First-principles data

According to MS2, a free-standing 2D crystal of VAsBr (P3m1) (1 ML) (remark: doubtful) has an EA of 4.5 eV.
According to LDA, a free-standing 2D crystal of PtHfSSe3 (Pm) (2-layer slab) (remark: doubtful) has an EA of 5.0 eV.
According to PBE, the (11-20) surface of MgZnSe2 (P3m1) (8.2 Å film) has an EA of 3.6 eV.
At the PBEsol level, the NbYO4 (001) surface (P2/c) (7.9-Å-thick slab) shows an EA of 3.6 eV.
According to PBE, the (11-20) surface of Al5PAs4 (R3m) (8.0 Å film) has an EA of 4.2 eV.
At the PBE+D3(BJ) level, the AlSb (110) surface (F-43m) (17.4-Å-thick slab) shows an EA of 4.0 eV. Measurements on it find an electron affinity of 3.65 eV (single crystal, (110) face, photoelectric threshold minus gap).
At the SCAN level, the ordered AlP0.5As0.5 (11-20) surface (R3m) (7.9-Å-thick slab) shows an EA of 4.3 eV.
According to HSE06, the A-type La2O3 (001) surface (18.1-Å-thick slab) has an EA of 1.1 eV. In the lab, La2O3 (P-3m1) shows an electron affinity of 1.9 eV.
At the PBEsol level, the (001) surface of alpha-cristobalite GeO2 (P41212) (5.5 Å film) shows an EA of 6.0 eV.
At the PBEsol level, a free-standing 2D crystal of NbSe2Br2 (P-1) (1 ML) shows an EA of 4.2 eV.
According to PBEsol, a (11-20)-oriented film of ordered Cd0.5Hg0.5Te (approximately 7 Å thick, {110} in cubic notation) has an EA of 4.2 eV.
According to PBEsol, a free-standing 2D crystal of ordered HfSe1.5S0.5 (Cm) (1 ML) has an EA of 5.2 eV.